{"compound": "layered hexagonal (held flat) Al0.83Sc0.17N with compensating vacancies on 2.08% of the cation sites and compensating vacancies on 2.08% of the N sites", "system": "unstressed, disorder represented by a single Al39Sc8N47 quasirandom cell", "method": "HSE06 on r²SCAN+rVV10 geometries", "remark": "not checked against measurements", "energy above the wurtzite phase [meV per formula unit]": 113.7}
{"compound": "gas-phase dissociation AlMe2(CH2Ph)⁺ → AlMe(CH2Ph)⁺ (rearranged) + CH3", "method": "ωB97M-V//ωB97X-D3(BJ)", "remark": "not checked against measurements", "ΔE of dissociation at 0 K [eV]": 1.71}